When one Ir adatom on the Cu(110) surface biaxially compressed by 3% is calculated with PBEsol (remark: not checked against measurements; the adatom is metastable, as it's lower once it enters or rearranges the surface; the adatom is partly embedded, or the surface buckles under it), the hopping diffusion barrier in the easiest direction is 0.304 eV, the hopping diffusion barrier in the second easiest direction is 2.826 eV and the barrier for exchange with a surface atom is 0.031 eV.